DFT results

| compound | system | method | remark | result |
|---|---|---|---|---|
| gaseous CH2ClCH2Cl | name: 1,2-dichloroethane | ωB97M-V//ωB97X-D3(BJ) | - | ΔE for cation relaxation from the neutral equilibrium structure -0.68 eV |
| gas-phase silyl group transfer between Ni(CH2CHCH2)2 and SiH4 producing Ni(CH2CHCH2)(SiH3) and CH3CHCH2 | - | CCSD(T)//ωB97X-D3(BJ) | not checked against measurements; a large T1 diagnostic | enthalpy of reaction at 298 K 121.9 kJ mol⁻¹ |